Calculated properties

O<sub>6</sub>Sn<sub>2</sub>TiZr (Pmm2, no. 25), -3% uniaxial strain along [010] | rev-vdW-DF2 (remark: doubtful) | hole mass (harmonic mean over directions): 0.476 m_e
Ge<sub>8</sub>SSe<sub>7</sub> (Cm, no. 8), +0.8% biaxial strain in the (001) plane | rev-vdW-DF2 (remark: doubtful) | hole mass (harmonic mean over directions): 0.463 m_e
Bi<sub>2</sub>O<sub>6</sub>PbTi (R32, no. 155), at 6 GPa | PBE | hole mass (harmonic mean over directions): 0.668 m_e
Cs2HgTe2 (Pbam), on the lattice of Cs2HgSe2 | PBE+D3(BJ) (remark: doubtful) | hole mass (harmonic mean over directions): 1.309 m_e
AlGa<sub>2</sub>N<sub>6</sub>Sc<sub>3</sub> (Cm, no. 8), at 8 GPa | r²SCAN+D3(BJ) | hole mass (harmonic mean over directions): 0.605 m_e
PbI2, sheet | PBE | hole mass (harmonic mean over directions): 1.149 m_e
Al<sub>2</sub>B<sub>3</sub>N<sub>6</sub>Sc (Amm2, no. 38) | LDA (remark: doubtful) | hole mass (harmonic mean over directions): 0.928 m_e
GaAlO3 (Cm), +3% uniaxial strain along [100] | PBE (remark: doubtful) | hole mass (harmonic mean over directions): 4.359 m_e
Cs2Ga2SO3 (R-3m) | PW91 (remark: doubtful) | hole mass (harmonic mean over directions): 2.341 m_e
Al<sub>3</sub>InO<sub>6</sub> (Cm, no. 8), on the lattice of InGa3O6 | LDA (remark: doubtful) | hole mass (harmonic mean over directions): 1.293 m_e
GeLi<sub>4</sub>O<sub>10</sub>SiTi<sub>2</sub> (P-4m2, no. 115), +3.6% biaxial strain in the (001) plane, other dimensions held | PBEsol | hole mass (harmonic mean over directions): 1.570 m_e | energy relative to the unstrained cell: 22.48 meV/atom | mean in-plane stress, positive in tension: 9.450 GPa
Ge<sub>4</sub>SSe<sub>2</sub>Te (Pm, no. 6), -3% uniaxial strain along [010] | rev-vdW-DF2 | hole mass (harmonic mean over directions): 0.559 m_e | energy relative to the unstrained cell: 3.740 meV/atom | uniaxial stress, positive in tension: -1.649 GPa